First-principles data

| formula | system | functional | remark | passivation reaction energy (negative if exothermic) exchanging atoms with grey As and Si (Fermi level at mid-gap of Si) [eV] |
|---|---|---|---|---|
| SiO2 on Si(001) | Si dangling bond (backed by three Si, a model of the Pb1 centre) with As in place of the Si near the interface, 0.7 Å into the Si from interface 2 | HISS | one site in one model; not checked against measurements | -1.52 |